{"formula": "K₈TaMo₇O₂₄", "sg": "P4/mmm, #123", "xc": "r2SCAN", "total solar absorptance of a smooth, flat surface [%]": 41, "visible light transmittance of a film 10 nm thick [%]": 97, "−Re(ε)/Im(ε) at a wavelength of 633 nm": 2.15, "reflectivity R(λ = 633 nm) [%]": 64, "absolute reflectance anisotropy between polarizations at 633 nm [points]": 10, "average interband ε_2 from 800 to 2500 nm": 6.3}
{"formula": "Y₁₄N₉S₅", "sg": "R3̄m, #166", "xc": "r2SCAN", "total solar absorptance of a smooth, flat surface [%]": 55, "visible light transmittance of a film 200 nm thick [%]": 11, "reflectivity R(λ = 555 nm) [%]": 7, "absolute reflectance anisotropy between polarizations at 555 nm [points]": 11}